Calculated properties

When a neutral vacancy on the arsenic sublattice (site 1 of 2) in ordered GaP₀.₄As₀.₆ (No. 8) (30-atom supercell, referenced to the pure elements) is calculated with LDA (remark: doubtful: it includes the strain energy of another functional's geometry), the defect formation energy is 3.49 eV. When MgPb2 (P-6m2) is calculated with EAM (force field), the average volume per atom is 27.6 Å3/atom.